First-principles data

r2SCAN+rVV10 run on monoclinic I6 La1 Li3 [C2, monoclinic] finished: average Bader charge of Li = 0.91 e, average Bader charge of La = 1.88 e, average Bader charge of I = -0.77 e
r2SCAN+rVV10 run on CeAs [Fm-3m] finished: d(log moment)/d(log volume) = 0.92, incompressibility K = 63.3 GPa
r2SCAN+SOC run on monoclinic F8 Sn1 Zn3 [Cm, monoclinic] finished: valence-band spin splitting = 5 meV, spin splitting of the conduction band = 6 meV, spin-splitting coefficient αCB = 0.11 eV Å
r2SCAN+rVV10 run on C20H24N2O6S2 [P-1] finished: modulus of rigidity (G) = 6.3 GPa, tensile modulus = 16.3 GPa, Poisson ratio (ν) = 0.30, volumetric mass density = 1.54 g cm⁻³, incompressibility K = 13.3 GPa, universal anisotropy index A^U = 2.1
r²SCAN run on tetragonal Cu1 Ge4 La2 Rh3 [P-4m2, tetragonal] finished: resistivity × MFP, worst axis = 34.2 ×10⁻¹⁶ Ω m²
r²SCAN run on monoclinic Ag2 F7 Ir1 [C2/c, monoclinic] finished: electron DOS mass mde = 8.6 m_0, Nc at 300 K = 6.4e+20 per cm³, energy separation to the next conduction band = 0.00 eV, mh = 6.1 m_0, mdh* = 8.7 m_0, Nv at 300 K = 6.5e+20 per cm³
r2SCAN+U shifted to the HSE06 gap run on monoclinic Ag3 Br6 I2 U1 [C2/m, monoclinic] finished: refractive index (589 nm, nearly ⊥ ab plane) = 1.87, refractive index along the b axis at 589 nm = 1.98, RI at 589 nm (vibration direction 6° from a) = 2.25
r²SCAN run on tetragonal Al1 C1 Nb1 Ti2 [P4/mmm, tetragonal] finished: absorption cross section per unit volume of a small sphere in water from 400 to 700 nm = 9.8 μm²/μm³, absorption cross section per unit volume of a small sphere in water from 700 to 1350 nm = 6.1 μm²/μm³
r²SCAN run on tetragonal Cu1 Ga5 Y2 [I4mm, tetragonal] finished: real dielectric function ε1(633 nm) = -7.7, imaginary part of the dielectric constant at a wavelength of 633 nm = 35
r²SCAN run on MgSi [Pnma] finished: incompressibility = 66 GPa
r²SCAN run on Sc3ZrTi [Amm2] (remark: metallic, and in good metals electrons carry most of the heat) finished: Pugh's ductility index (B/G) = 1.78, longitudinal wave velocity = 5.44 km/s, transverse sound velocity = 3.08 km/s, average sound velocity = 3.43 km/s, Debye temperature = 359 K, glass limit of κ_lat = 0.80 W/(m K)
r²SCAN run on MgNiRuP2 [I-4m2] finished: Vzz(P) = -2.01 ×10²¹ V/m², phosphorus electric field gradient (EFG) asymmetry parameter = 0.61
r2SCAN+rVV10 run on MgIn4S7 [P-3m1] finished: single-crystal elastic constant C11 = 98.2 GPa, single-crystal elastic constant C12 = 71.8 GPa, single-crystal elastic constant C13 = 17.2 GPa, single-crystal elastic constant C33 = 42.3 GPa, single-crystal elastic constant C44 = 9.8 GPa, single-crystal elastic constant C14 = -10.3 GPa
r²SCAN run on tetragonal Au1 Ge1 Zr4 [P4/mcc, tetragonal] finished: average Bader volume per Zr atom = 19.0 Å³, average Bader volume per Au atom = 25.0 Å³, average Bader volume per Ge atom = 22.9 Å³
r²SCAN run on trigonal K1 Na1 P2 Zn2 [P-3m1, trigonal] finished: ΔHf = -0.6 eV/atom
r²SCAN run on Na3Mg2TaO6 [C2/m] finished: atomization energy per atom with SOC = 5.26 eV/atom
r²SCAN run on tetragonal Nb14 Sb1 Ta1 [P4/mmm, tetragonal] finished: reflectivity (450 nm) = 54 %, reflectivity (550 nm) = 53 %, reflectivity (633 nm) = 60 %, reflectivity (650 nm) = 61 %
r²SCAN run on orthorhombic Pd5 Pt1 Zr2 [Pbam, orthorhombic] finished: unscreened Drude ħω_p = 2.46 eV, lowest-energy plasmon = 9.43 eV, solar absorptance at zero transmittance = 43 %, visible light transmission (VLT) through a 10 nm film = 8 %, bandwidth of hyperbolic dispersion = 0.00 eV, average interband dielectric loss factor ε″ over the 800–2500 nm band = 13
r2SCAN+rVV10 run on K3CeU2Te6 [C2/m] finished: average Bader charge of K = 0.79 e, average Bader charge of Ce = 1.70 e, average Bader charge of U = 1.73 e, average Bader charge of Te = -1.26 e
r²SCAN run on tetragonal Ni15 Sc1 Zn4 [P4/mmm, tetragonal] finished: Vzz(Sc) = -0.04 ×10²¹ V/m², scandium electric field gradient (EFG) asymmetry parameter = 0.00, Sc NQCC (absolute value) = 0.229 MHz, frequency of the uppermost Sc NQR line = 0.049 MHz
r²SCAN run on monoclinic CsNa2Cl3·2H2O [C2/c, monoclinic] finished: single-crystal elastic constant C44 = 10.4 GPa, single-crystal elastic constant C55 = 13.5 GPa, single-crystal elastic constant C66 = 12.8 GPa, single-crystal elastic constant C15 = 6.5 GPa, single-crystal elastic constant C25 = -0.7 GPa, single-crystal elastic constant C35 = 4.8 GPa
r²SCAN run on monoclinic Mg2 Pd5 [C2/c, monoclinic] finished: Vzz(Mg) = -0.23 ×10²¹ V/m², magnesium electric field gradient (EFG) asymmetry parameter = 0.57, Mg NQCC (absolute value) = 1.12 MHz, frequency of the uppermost Mg NQR line = 0.317 MHz
r²SCAN run on ZnSn2F6 [P21/c] finished: modulus of rigidity (G) = 7.1 GPa, tensile modulus = 17.6 GPa, Poisson ratio (ν) = 0.23, volumetric mass density = 4.21 g cm⁻³, incompressibility K = 9.7 GPa, universal anisotropy index A^U = 2.1
r²SCAN run on rhombohedral Ga2 Li2 Pt1 [R-3m, rhombohedral] finished: average Bader volume per Li atom = 3.4 Å³, average Bader volume per Pt atom = 27.6 Å³, average Bader volume per Ga atom = 18.0 Å³